With r2SCAN+rVV10, we obtain for tetragonal RuLaSi (P4/nmm) (partner: MgO(001)) a work of adhesion to MgO(001) by r2SCAN+rVV10 of 0.54 J/m², a wetting ratio with MgO(001) by r2SCAN+rVV10 of 0.46 and an energy of the interface with MgO(001) by r2SCAN+rVV10 of 1.31 J/m².
Calculations on Fm-3m Ca(100) on Fm-3m SrO(100) with r2SCAN+rVV10 (remark: this method failed a lab check: work of separation) yield a work of separation of 0.634 J/m².
With DFT-r2SCAN, we obtain for rhombohedral GaTi₂N (R3̄m) a volume of 12.9 Å³ per atom.
Calculations on Fm-3m Pt(111) on P63/mmc MoTe2(0001), fit 2 with r2SCAN+rVV10 yield a shortest distance across of 2.57 Å and an interface dipole of 1.41 eV.